DFT results

- TaTiN2 [P-62m]: PET-OMAD-S (machine-learned potential) bulk modulus B 281 GPa
- Zn2ZrHf [P4/mmm]: HSE06 bulk modulus B 115 GPa
- CuRuSr2Si2 [P-4m2]: PET-MAD-S 1.6 (machine-learned potential) bulk modulus B 25 GPa
- Ge6S2Se3Te [C2/m]: PET-OMat-S (machine-learned potential) bulk modulus B 33 GPa
- CdLiCsS2 [I-4m2]: PBEsol bulk modulus B 28 GPa
- Ag2MgGeS4 [P-42m]: PET-OMat-S (machine-learned potential) bulk modulus B 54 GPa
- Ir5ZrP [P4/mmm]: HSE06 bulk modulus B 305 GPa
- In6Sr4O12Te [I-43m]: MACE-MPA-0 (machine-learned potential) bulk modulus B 54 GPa
- NiCo2In3 [P4/mmm]: r2SCAN (remark: doubtful) bulk modulus B 130 GPa
- NbBe2 [P6/mmm]: HISS bulk modulus B 175 GPa
- Ga4LaBa [P6/mmm]: PET-OMat-S (machine-learned potential) bulk modulus B 46 GPa
- Pt2SnSSe5 [P3m1]: rVV10 bulk modulus B 47 GPa
- La2SH4 [R-3m]: PBEsol bulk modulus B 79 GPa
- MoRuNb [P3m1]: SevenNet-l3i5 (machine-learned potential) bulk modulus B 197 GPa
- ScBSe3 [R-3c]: PBEsol bulk modulus B 64 GPa
- rocksalt BeO: AFQMC bulk modulus B 259 GPa [experimental value: BeO (wurtzite, P63mc): bulk modulus 222.83 GPa (298 K, isothermal, Hill average from single-crystal constants, ultrasonic pulse)]
- MgPb2I6 [P-31m]: rVV10 bulk modulus B 17 GPa
- Ga6HfSc [P4/mmm]: PET-OMat-S (machine-learned potential) bulk modulus B 83 GPa
- SnIn2STe2 [P3m1]: HSE06 bulk modulus B 31 GPa
- PtPdW [Cmcm]: PBEsol bulk modulus B 298 GPa
- InNiPdCd [F-43m]: PBEsol bulk modulus B 138 GPa
- Ni4Cu3Ge2 [P-3m1]: MACE-MPA-0 (machine-learned potential) bulk modulus B 162 GPa
- Ir5Ta [Cmmm]: SevenNet-0 (machine-learned potential) bulk modulus B 338 GPa
- Ti2CAs [P63/mmc]: PBEsol bulk modulus B 182 GPa
- ScRbSe2 [R-3m]: LDA bulk modulus B 48 GPa
- Ga2Y2Se [R-3m]: PBEsol bulk modulus B 80 GPa
- ZnBaSi3 [I4mm]: MACE-MPA-0 (machine-learned potential) bulk modulus B 59 GPa
- LaNaGeO4 [P4/nmm]: PET-OMat-S (machine-learned potential) bulk modulus B 116 GPa
- In2GaAl2Sb5 [Imm2]: PET-MAD-S 1.6+D3(BJ) (machine-learned potential) bulk modulus B 48 GPa
- Sc4Ru3In [P4/mmm]: PET-OMat-S (machine-learned potential) bulk modulus B 117 GPa
- HfCuBiS4 [Imma]: PET-OMAD-S (machine-learned potential) bulk modulus B 72 GPa
- SnZnCs2Te4 [I-42m]: PBEsol bulk modulus B 18 GPa